| formula | symmetry | case | functional | remark | result |
|---|---|---|---|---|---|
| gas-phase reaction [Au(triaz)]2 → 2 Au(triaz) | - | triaz: 1,3-diisopropyltriazenido | a collision-limit estimate on r2SCAN-D4//PBE0-D3(BJ) | not checked against measurements | log10(k∞,max/s⁻¹) at 200 °C -26.0; log10(k∞,max/s⁻¹) at 300 °C -17.7; log10(k∞,max/s⁻¹) at 400 °C -11.9 |
| CH2NH2* → CHNH2* + H* on the Si/Ti-terminated C54-TiSi2(131) surface (lattice parameters a < b < c) | - | - | harmonic transition-state theory on RPBE//rev-vdW-DF2 | - | log10 of the forward rate coefficient in s⁻¹ at 200 °C 3.5; log10 of the forward rate coefficient in s⁻¹ at 300 °C 5.1; log10 of the forward rate coefficient in s⁻¹ at 400 °C 6.3; log10 of the reverse rate coefficient in s⁻¹ per surface site at 300 °C, for unit coverages of the reacting species 6.9 |
| IGZO (ZnInGaO4) | R3m, rhombohedral | O vacancy, ordered cell, site: O, coordination: 1 Ga + 3 In, charge: 0, defect conc.: 1E+20 cm-3, directional avg. | r2SCAN + T-matrix and Boltzmann transport | this method missed its lab check; the real, disordered material conducts heat much less well; a lower structure may have been missed; this charge state may not be the stable one | lattice contribution to the thermal conductivity at 200 K 27.7 W/m-K; lattice contribution to the thermal conductivity at 400 K 13.4 W/m-K; lattice contribution to the thermal conductivity at 600 K 9.04 W/m-K |
| Br⁻ formation via the gas-phase ion-pair process RhBr + e → Br⁻ + Rh⁺ + e | - | - | r2SCAN-D4//ωB97X-D3(BJ) | not checked against measurements; an atom's spin-orbit lowering may be too small | 0 K thermochemical threshold energy 7.53 eV |